Calculated properties

With TASK, we obtain for substitutional zinc (Zn_Hf) near the interface in an amorphous HfO₂-on-InGaZn₄O₇ stack, both layers amorphous (within a-HfO₂, 1.9 Å beyond interface 2, first shell of 8 O) (remark: one site in one model; a metastable level in HSE06; includes a wider rearrangement of the stack; a charge may be bound only by the small cell; the same calculation in HSE06 missed its lab check) a (-1/-2) charge transition level above the a-InGaZn₄O₇ VBM of 0.34 eV.

With HISS, we obtain for N on O's site near the interface of amorphous Al2O3 on amorphous InGaZn4O7 (0.3 Å into the amorphous Al2O3 from interface 1) (remark: one site in one model; includes a wider rearrangement of the stack; an unsure charge correction; the same calculation in HSE06 missed its lab check) a (+5/+4) charge transition level above the a-InGaZn₄O₇ VBM of 1.17 eV.